Calculated properties

Pt3Cu6Zn9P2 (Amm2, No. 38) was studied in r2SCAN meta-GGA, where its ρ equals 9.61 g/cm3, its energy above the convex hull of competing phases equals 90 meV per atom, its cohesive energy equals 3.27 eV per atom and its Fermi-level density of states equals 0.25 per eV per atom.
Within r2SCAN meta-GGA, KTlTe (P6_3/mmc, No. 194) is found to have a ρ of 5.84 g/cm3 and a cohesive energy of 2.48 eV per atom.
Within r2SCAN+rVV10, SrPbF6 (strontium hexafluoroplumbate(IV)) (R-3, No. 148) is found to have a ρ of 6.44 g/cm3, an energy above the convex hull of competing phases of 9 meV per atom and a cohesive energy of 4.26 eV per atom.
Within r2SCAN+U, MnFeGeO4 (Cmc2_1, No. 36) is found to have a ρ of 5.16 g/cm3 and an energy above the convex hull of competing phases of 23 meV per atom.